Simulation summary

Si dangling bond back-bonded to three C atoms near the Al2O3/4H-SiC(0001) interface, 0.9 Å into the 4H-SiC from interface 1, the Si face, (0001), of 4H-SiC against Al2O3, total charge +1, reaction: among the atoms of Si-H + H in a bond of the channel, a step that breaks C-H, Si-H and Al-O and forms O-H
functional: HSE06 hybrid DFT
remark: one path at one site in one model; an end point may not be fully relaxed; the path dips below its end; not checked against measurements
energy of the final state relative to the neutral dangling bond alone, H2 in the gas and a hole at the valence edge of 4H-SiC: -2.76 eV

a C dangling bond (backed by three Si) near the interface of SiO2 on the polar faces of 4H-SiC, 0.8 Å into the 4H-SiC from interface 2, the C face, (000-1), of 4H-SiC against SiO2, total charge +1, reaction: among the atoms of C-H + H in a bond of the channel, a step that breaks C-H and Si-H and forms C-H and C-Si
functional: HSE06 hybrid DFT
remark: one path at one site in one model; the products have a lower arrangement; this method missed its lab check
energy of the final state relative to the neutral dangling bond alone, H2 in the gas and a hole at the valence edge of 4H-SiC: -1.86 eV